| formula | space group | case | theory | remark | result |
|---|---|---|---|---|---|
| monoclinic FePdSb₆ | C2/m | (10-1)-oriented surface, no spin | r2SCAN | - | vacuum work function 4.76 eV |
| alpha-NaVO₂ | - | (10-14)-oriented surface | r2SCAN | - | surface energy 0.92 J/m^2 |
| tetragonal ordered GaSb₀.₅P₀.₅ | P-4m2 | - | r2SCAN+rVV10 | - | average volume per atom 24.0 Å³ per atom |
| tetragonal Tl₂BaSnTe₄ | I-42m | - | HSE06 | - | calculated band gap 0.84 eV |
| HfTaSe | P4/nmm | (001) surface | r2SCAN | on (001), next to Hf and Se | energy barrier for dissociating gaseous H₂ on the surface (r²SCAN) 2.64 eV; r2SCAN final-state (FS) energy of H₂ split into neighbouring adsorbates 2.60 eV; energy of the H₂ dissociation transition state with the r2SCAN functional 2.64 eV |
| orthorhombic lanthanum scandate | Pnma | (100)-oriented surface | r2SCAN | - | surface energy 1.24 J/m^2 |
| monoclinic mercury(II) tungstate | C2/c | (111)-oriented surface | r2SCAN+rVV10 | - | semilocal EA 4.95 eV; semi-local DFT ionization potential (IP) 7.55 eV |
| orthorhombic Cu₃VSe₂S₂ | Cmm2 | - | an optimally tuned hybrid (PBE-based, with a spin-orbit correction) | - | calculated energy difference ΔEg between the smallest direct and fundamental band gaps using the optimally tuned (OT) hybrid 0.40 eV |
| CuAu-ordered AgInSe2 | P-4m2 | - | the study of doping limits (r2SCAN, against HSE06's band edges) | - | lowest Fermi level attainable by p-type doping, referenced to the VBM -0.07 eV; n-type dopability limit below the conduction-band minimum (CBM) -0.35 eV |
| Bi3TeSe3 | P21/m | - | r2SCAN+rVV10 | - | bulk modulus K 39 GPa |
| trigonal CeAl₂Ge₂ | P-3m1 | (10-11)-oriented surface | r2SCAN+rVV10 | - | surface energy 0.90 J/m^2 |
| K4Sn2Si3O12 | R-3c | - | PBE0 | - | calculated band gap 5.68 eV |